Formula & Space group & Case & Method & Remark & Result \\
\hline
InSiTe3 & P-31m & - & r2SCAN+D3(BJ) & - & lattice constant a 7.074 Å; lattice constant c 7.219 Å \\
TaOsSb & - & thin (110)-oriented layer, ~13 Å thick, indexed on the ordered crystal's axes & MGGAC & doubtful: so small a gap may close between the k-points & computed band gap 0.1 eV \\
La4IrSe2S & P2/m & Se_S⁰, periodic cell with 32 atoms & BLYP & - & density of states within about 0.4 eV of the Fermi level 0.707 states/eV per atom \\
Ni2In2Bi(11-20) surface & P3m1 & 4.4-Å-thick slab & MACE-MPA-0 (machine-learned potential) & - & surface energy 0.6 J/m² \\
Sc3InAl3N7 & Cm & Pb substituting for Sc (site 3 of 3), 1 in 9 & PBEsol & - & net spin moment of the cell 0.996 μB; largest spin moment on one atom 0.183 μB \\
Y5Ge3 & Fmmm & - & LDA & - & density of states within about 0.4 eV of the Fermi level 1.001 states/eV per atom \\
Co2ZnAl3(101) surface & P4/mmm & 5.5-Å-thick slab & r²SCAN & - & density of states within about 0.2 eV of the Fermi level 0.329 states/eV per atom; spin polarisation near the Fermi level 17.42 %; largest spin moment on one atom 1.398 μB \\
MgHg4Te5 & R3m & (010) surface, 6.9 Å film & r²SCAN & doubtful: the cell's symmetry or starting geometry may have kept it from a lower structure & surface energy 0.2 J/m² \\
TiMoSn & I4/mmm & (110) surface, 8.9 Å film & SCAN+rVV10 & - & density of states within about 0.2 eV of the Fermi level 0.943 states/eV per atom \\
TiRu6Al5 & C2/m & In_Al (site 1 of 3), substituted fraction x = 1/15 & PET-OMAD-S (machine-learned potential) & - & substitution energy 1.8 eV \\
ScTiNi2Pd4 & P-4m2 & - & PBEsol & - & volume 14 Å³ per atom \\
K2CdGeSe2S2 & C2 & - & r²SCAN & - & mean electron effective mass 0.54 electron masses \\
Ga8Al3(100) surface & C2/m & 12.8-Å-thick slab & r2SCAN+SOC & - & work function 4.4 eV \\
Mo2Rh3Co3 & P-6m2 & Co_Mo⁰ (site 2 of 2), 24 atoms per supercell, pure elements as reference & SOGGA & doubtful: it includes the strain energy of another functional's geometry & formation energy 1.1 eV \\
CuC4N2H4Cl2 & - & sheet & LDA & - & largest spin moment on one atom 0.494 μB \\
CoNiInSb & P21 & - & PBEsol & - & lowest optical phonon at the zone centre (negative if imaginary) 80.69 cm⁻¹ \\
Ti4PtZn & - & thin (101)-oriented layer, ~9 Å thick & LDA & - & density of states within about 0.2 eV of the Fermi level 1.054 states/eV per atom \\
GaAl4P2Sb3 & Imm2 & - & B3LYP & - & computed band gap 1.8 eV \\
Y5Zn2Bi & I4/mcm & V_Zn⁰, periodic cell with 32 atoms & HISS & - & density of states within about 0.4 eV of the Fermi level 0.599 states/eV per atom \\
CoNi2Cu(100) surface & I4/mmm & 5.2-Å-thick slab & r²SCAN & - & density of states within about 0.2 eV of the Fermi level 0.898 states/eV per atom; spin polarisation near the Fermi level -68.73 %; largest spin moment on one atom 2.094 μB \\
K2CoF6 & Fm-3m & - & PBEsol & - & density of states within about 0.4 eV of the Fermi level 0.473 states/eV per atom; spin polarisation near the Fermi level -94.55 %; largest spin moment on one atom 0.802 μB \\
K2FeCuC6N6 & P-1 & - & HSE06 & - & computed gap between filled and empty levels 3.370 eV; largest spin moment on one atom 0.773 μB \\
V2MoAu(110) surface & P4/mmm & 4.4-Å-thick slab & PBEsol & - & computed band gap 0.0 eV \\
Ti4IrCu & P4/mmm & (110) surface, 4.2 Å film & HSE03 & doubtful: it includes the strain energy of another functional's geometry & surface energy 2.2 J/m² \\